| formula | system | functional | remark | result |
|---|---|---|---|---|
| Ni diffusion along the Σ7 (321)[-111] symmetric tilt grain boundary in bcc W | - | r2SCAN meta-GGA | this method missed its lab check | segregation energy from its most stable site in bulk W (negative if bound) -1.43 eV |
| a-In–Ga–Zn–O with cation ratio In:Ga:Zn = 1:4:1 | In atom (bonded to 5 O at 2.04 to 2.22 Å), melt-quench model no. 2, without defects | r2SCAN meta-GGA | such values missed their lab check, which had only other elements; a learned potential made the glass | quadrupole coupling C_Q of ¹¹⁵In -259 MHz; field-gradient asymmetry η 0.75 |